Simulation summary

r2SCAN+rVV10 predicts that Tl₆MnTaS₈ (P4̄3m) has a magnitude of the spin contribution to the manganese magnetic moment in the presence of SOC of 1.89 Bohr magnetons and a total spin moment M_spin with spin–orbit coupling (SOC) of 1.99 μB per formula unit.

DFT-r2SCAN predicts that MnPdAu₄ (C2/m) has a magnitude of the spin contribution to the manganese magnetic moment in the presence of SOC of 4.30 Bohr magnetons.

r2SCAN+U predicts that Mg₃₀SnVO₃₂ (P4/mmm) has a magnitude of the spin contribution to the vanadium magnetic moment in the presence of SOC of 2.23 Bohr magnetons and a total spin moment M_spin with spin–orbit coupling (SOC) of 3.00 μB per formula unit.

r2SCAN+U+rVV10 gives NiTcI₆ (P3̄1m) a magnitude of the spin contribution to the nickel magnetic moment in the presence of SOC of 1.46 Bohr magnetons and a magnitude of the spin contribution to the technetium magnetic moment in the presence of SOC of 2.24 Bohr magnetons.